Computed values

the (001) rutile titanium dioxide surface (#136) (4.4 Å thick film) was studied in rigid-ion Morse (force field), where its specific surface energy equals 2.40 J/m². In experiments on TiO2 (rutile, P42/mnm), the mean surface energy is 2.2 J/m² (surface enthalpy).